DFT results

Q: What does HSE06 ΔSCF on r2SCAN+rVV10 geometries give for an I atom (bonded to Hf; I-Hf 2.82 Å; one of 2 alike) of intact adsorbed HfI4 on amorphous SiO2 with 4.1 OH per nm² (coverage 0.69 per nm²) (remark: not checked against measurements; one small patch, and a learned potential made the glass; the surface is metastable, as it has a lower form)?
A: The E_B(I 3d5/2) − E_B(I 3d5/2, I bonded to Hf in HfI4 gas) is -2.12 eV.

Q: What does RPBE ΔSCF on r2SCAN+rVV10 geometries give for an I atom (bonded to Zr, and to 3 Cu of the surface; one of 2 alike) of intact adsorbed ZrI4 on pristine copper (111) substrate (at a coverage of 1.14/nm²) (remark: not checked against measurements)?
A: The ΔE_B(I 3d5/2) relative to Zr-bonded I in ZrI4 gas with the surface's pre-adsorption work function added is -1.68 eV.